[r²SCAN] Pt2TiMgSb2 in I-42d: B/G = 2.26, speed of sound (longitudinal) = 4.58 km s⁻¹, shear wave velocity = 2.42 km s⁻¹, average elastic wave velocity v_m = 2.70 km s⁻¹, T_D = 295 K, minimum lattice thermal conductivity = 0.70 W m-1 K-1
[r2SCAN+rVV10] MnGeSe3 in P2_1/m (remark: metallic, and in good metals electrons carry most of the heat): B/G = 1.94, speed of sound (longitudinal) = 3.42 km s⁻¹, shear wave velocity = 1.89 km s⁻¹, average elastic wave velocity v_m = 2.10 km s⁻¹, T_D = 224 K, minimum lattice thermal conductivity = 0.51 W m-1 K-1
[r²SCAN] KAl3S2O14H6 in R-3m: B/G = 1.23, speed of sound (longitudinal) = 6.88 km s⁻¹, shear wave velocity = 4.30 km s⁻¹, average elastic wave velocity v_m = 4.74 km s⁻¹, T_D = 669 K, minimum lattice thermal conductivity = 1.9 W m-1 K-1
[r²SCAN] AgTe2F9 in P-1: B/G = 2.50, speed of sound (longitudinal) = 2.97 km s⁻¹, shear wave velocity = 1.52 km s⁻¹, average elastic wave velocity v_m = 1.70 km s⁻¹, T_D = 206 K, minimum lattice thermal conductivity = 0.55 W m-1 K-1
[r²SCAN] Sn2Fe8B3 in Pmmn (remark: metallic, and in good metals electrons carry most of the heat): B/G = 1.93, speed of sound (longitudinal) = 5.71 km s⁻¹, shear wave velocity = 3.16 km s⁻¹, average elastic wave velocity v_m = 3.52 km s⁻¹, T_D = 463 K, minimum lattice thermal conductivity = 1.3 W m-1 K-1
[r²SCAN] In3RhMgLa in Pmma (remark: metallic, and in good metals electrons carry most of the heat): B/G = 1.89, speed of sound (longitudinal) = 4.16 km s⁻¹, shear wave velocity = 2.32 km s⁻¹, average elastic wave velocity v_m = 2.58 km s⁻¹, T_D = 271 K, minimum lattice thermal conductivity = 0.61 W m-1 K-1
[r²SCAN] TiCoPt in Cmcm (remark: metallic, and in good metals electrons carry most of the heat): B/G = 2.49, speed of sound (longitudinal) = 4.90 km s⁻¹, shear wave velocity = 2.51 km s⁻¹, average elastic wave velocity v_m = 2.81 km s⁻¹, T_D = 349 K, minimum lattice thermal conductivity = 0.96 W m-1 K-1
[r²SCAN] Rh4HfSc2Y in R-3m (remark: metallic, and in good metals electrons carry most of the heat): B/G = 5.25, speed of sound (longitudinal) = 4.49 km s⁻¹, shear wave velocity = 1.75 km s⁻¹, average elastic wave velocity v_m = 1.98 km s⁻¹, T_D = 227 K, minimum lattice thermal conductivity = 0.66 W m-1 K-1
[r²SCAN] Ga12FeSc4 in Im-3m (remark: metallic, and in good metals electrons carry most of the heat): B/G = 1.81, speed of sound (longitudinal) = 5.03 km s⁻¹, shear wave velocity = 2.84 km s⁻¹, average elastic wave velocity v_m = 3.16 km s⁻¹, T_D = 368 K, minimum lattice thermal conductivity = 0.91 W m-1 K-1
[r²SCAN] AlIrCoHf in F-43m (remark: metallic, and in good metals electrons carry most of the heat): B/G = 2.11, speed of sound (longitudinal) = 5.03 km s⁻¹, shear wave velocity = 2.71 km s⁻¹, average elastic wave velocity v_m = 3.03 km s⁻¹, T_D = 367 K, minimum lattice thermal conductivity = 0.96 W m-1 K-1
[r²SCAN] La2PdCu3P4 in P-4m2 (remark: metallic, and in good metals electrons carry most of the heat): B/G = 2.85, speed of sound (longitudinal) = 5.02 km s⁻¹, shear wave velocity = 2.45 km s⁻¹, average elastic wave velocity v_m = 2.76 km s⁻¹, T_D = 319 K, minimum lattice thermal conductivity = 0.83 W m-1 K-1
[r²SCAN] BaZn2AlSi in I4mm (remark: metallic, and in good metals electrons carry most of the heat): B/G = 1.42, speed of sound (longitudinal) = 4.78 km s⁻¹, shear wave velocity = 2.88 km s⁻¹, average elastic wave velocity v_m = 3.18 km s⁻¹, T_D = 341 K, minimum lattice thermal conductivity = 0.76 W m-1 K-1
[r²SCAN] Pt3La in R-3m (remark: metallic, and in good metals electrons carry most of the heat): B/G = 3.02, speed of sound (longitudinal) = 3.98 km s⁻¹, shear wave velocity = 1.91 km s⁻¹, average elastic wave velocity v_m = 2.14 km s⁻¹, T_D = 238 K, minimum lattice thermal conductivity = 0.60 W m-1 K-1
[r2SCAN+rVV10] Ca4Sb2N in I4/mmm (remark: metallic, and in good metals electrons carry most of the heat): B/G = 1.88, speed of sound (longitudinal) = 4.82 km s⁻¹, shear wave velocity = 2.69 km s⁻¹, average elastic wave velocity v_m = 3.00 km s⁻¹, T_D = 302 K, minimum lattice thermal conductivity = 0.65 W m-1 K-1
[r²SCAN] Cu2ZnO4 in I41/amd: B/G = 2.41, speed of sound (longitudinal) = 5.18 km s⁻¹, shear wave velocity = 2.68 km s⁻¹, average elastic wave velocity v_m = 3.00 km s⁻¹, T_D = 402 K, minimum lattice thermal conductivity = 1.2 W m-1 K-1
[r²SCAN] PdCa2Si3 in P6/mmm (remark: metallic, and in good metals electrons carry most of the heat): B/G = 1.50, speed of sound (longitudinal) = 6.29 km s⁻¹, shear wave velocity = 3.74 km s⁻¹, average elastic wave velocity v_m = 4.14 km s⁻¹, T_D = 450 K, minimum lattice thermal conductivity = 1.0 W m-1 K-1
[r2SCAN+rVV10] C7H9Cl4Hg2NO in P-1: B/G = 3.34, speed of sound (longitudinal) = 2.56 km s⁻¹, shear wave velocity = 1.18 km s⁻¹, average elastic wave velocity v_m = 1.33 km s⁻¹, T_D = 167 K, minimum lattice thermal conductivity = 0.49 W m-1 K-1
[r²SCAN] BiRhZr6 in Pm-3 (remark: metallic, and in good metals electrons carry most of the heat): B/G = 3.79, speed of sound (longitudinal) = 4.26 km s⁻¹, shear wave velocity = 1.88 km s⁻¹, average elastic wave velocity v_m = 2.12 km s⁻¹, T_D = 228 K, minimum lattice thermal conductivity = 0.58 W m-1 K-1
[r2SCAN+rVV10] Ag2BaGeSe3S in P1: B/G = 2.49, speed of sound (longitudinal) = 3.37 km s⁻¹, shear wave velocity = 1.73 km s⁻¹, average elastic wave velocity v_m = 1.93 km s⁻¹, T_D = 195 K, minimum lattice thermal conductivity = 0.44 W m-1 K-1
[r2SCAN+U] Ba6Y2Fe4O15 in P2/c: B/G = 2.05, speed of sound (longitudinal) = 5.30 km s⁻¹, shear wave velocity = 2.88 km s⁻¹, average elastic wave velocity v_m = 3.21 km s⁻¹, T_D = 376 K, minimum lattice thermal conductivity = 0.95 W m-1 K-1
[r²SCAN] Ta3TiCa3N8 in R-3m (remark: metallic, and in good metals electrons carry most of the heat): B/G = 1.36, speed of sound (longitudinal) = 7.17 km s⁻¹, shear wave velocity = 4.37 km s⁻¹, average elastic wave velocity v_m = 4.82 km s⁻¹, T_D = 619 K, minimum lattice thermal conductivity = 1.6 W m-1 K-1
[r²SCAN] Zn3TeO6 in C2/c: B/G = 2.90, speed of sound (longitudinal) = 6.05 km s⁻¹, shear wave velocity = 2.94 km s⁻¹, average elastic wave velocity v_m = 3.30 km s⁻¹, T_D = 436 K, minimum lattice thermal conductivity = 1.3 W m-1 K-1
[r²SCAN] Al4Ni2LaCa in Amm2 (remark: metallic, and in good metals electrons carry most of the heat): B/G = 1.74, speed of sound (longitudinal) = 5.44 km s⁻¹, shear wave velocity = 3.10 km s⁻¹, average elastic wave velocity v_m = 3.45 km s⁻¹, T_D = 383 K, minimum lattice thermal conductivity = 0.90 W m-1 K-1
[r²SCAN] Al11Y in I4_1/amd (remark: metallic, and in good metals electrons carry most of the heat): B/G = 3.61, speed of sound (longitudinal) = 6.15 km s⁻¹, shear wave velocity = 2.77 km s⁻¹, average elastic wave velocity v_m = 3.12 km s⁻¹, T_D = 357 K, minimum lattice thermal conductivity = 0.96 W m-1 K-1
[r²SCAN] InCu9Mg2 in R-3m (remark: metallic, and in good metals electrons carry most of the heat): B/G = 3.67, speed of sound (longitudinal) = 4.60 km s⁻¹, shear wave velocity = 2.06 km s⁻¹, average elastic wave velocity v_m = 2.32 km s⁻¹, T_D = 288 K, minimum lattice thermal conductivity = 0.84 W m-1 K-1
[r²SCAN] AuK2CsO2 in Pnma: B/G = 3.05, speed of sound (longitudinal) = 2.85 km s⁻¹, shear wave velocity = 1.36 km s⁻¹, average elastic wave velocity v_m = 1.53 km s⁻¹, T_D = 159 K, minimum lattice thermal conductivity = 0.37 W m-1 K-1
[r²SCAN] Mg4RhAg2 in R-3m (remark: metallic, and in good metals electrons carry most of the heat): B/G = 2.39, speed of sound (longitudinal) = 4.48 km s⁻¹, shear wave velocity = 2.32 km s⁻¹, average elastic wave velocity v_m = 2.60 km s⁻¹, T_D = 291 K, minimum lattice thermal conductivity = 0.72 W m-1 K-1
[r²SCAN] Tm2Na2B2TeO10 in P2_1/c: B/G = 2.21, speed of sound (longitudinal) = 5.64 km s⁻¹, shear wave velocity = 3.00 km s⁻¹, average elastic wave velocity v_m = 3.35 km s⁻¹, T_D = 440 K, minimum lattice thermal conductivity = 1.3 W m-1 K-1
[r2SCAN+rVV10] Sb8S9 in R-3m (remark: metallic, and in good metals electrons carry most of the heat): B/G = 1.68, speed of sound (longitudinal) = 3.51 km s⁻¹, shear wave velocity = 2.02 km s⁻¹, average elastic wave velocity v_m = 2.24 km s⁻¹, T_D = 227 K, minimum lattice thermal conductivity = 0.49 W m-1 K-1
[r2SCAN+rVV10] C4H5EuN2O7S in P2_1/c: B/G = 2.11, speed of sound (longitudinal) = 4.47 km s⁻¹, shear wave velocity = 2.41 km s⁻¹, average elastic wave velocity v_m = 2.69 km s⁻¹, T_D = 366 K, minimum lattice thermal conductivity = 1.1 W m-1 K-1
[r²SCAN] SrGa4Al3 in P4/mmm (remark: metallic, and in good metals electrons carry most of the heat): B/G = 2.18, speed of sound (longitudinal) = 4.67 km s⁻¹, shear wave velocity = 2.49 km s⁻¹, average elastic wave velocity v_m = 2.78 km s⁻¹, T_D = 301 K, minimum lattice thermal conductivity = 0.71 W m-1 K-1
[r²SCAN] Cu9ZrSc2 in R-3m (remark: metallic, and in good metals electrons carry most of the heat): B/G = 2.90, speed of sound (longitudinal) = 5.15 km s⁻¹, shear wave velocity = 2.50 km s⁻¹, average elastic wave velocity v_m = 2.81 km s⁻¹, T_D = 346 K, minimum lattice thermal conductivity = 0.97 W m-1 K-1